1. AgCu<sub>2</sub>K<sub>3</sub>C<sub>6</sub> in C2/m, #12: HSE06 (remark: doubtful: it includes the strain energy of another functional's geometry) E<sub>mix</sub> (ref. KCuC<sub>2</sub> and KAgC<sub>2</sub>, both P4/mmm) 0.621 meV/atom
2. Ge5S2Te3 in Cm: r2SCAN a-axis length 7.772 Å, cell length b 4.038 Å, unit cell dimension c 16.36 Å, D<sub>calc</sub> 5.262 g/cm3, avg. NN distance r<sub>NN</sub> 2.601 Å, angle between the a and c axes of the conventional cell 95.18 degrees